Simulation summary

formula; space group; case; experiment; functional; lattice constant a [Å]; lattice constant c [Å]; density [g/cm³]; mean distance to the nearest neighbour [Å]; shortest distance from C to its first shell of neighbours [Å]; longest distance from C to its first shell of neighbours [Å]
α-ditantalum carbide; No. 164; at a pressure of 3 GPa; "Ta2C (CdI2 type (C6), P-3m1) at ambient pressure: a = 3.1, c = 4.94 Å; Ta2C (P-3m1) at ambient pressure: density 15.1 g/cm³ (298 K)"; GGA-PBEsol; 3.086; 4.905; 15.35; 2.173; 2.173; 2.173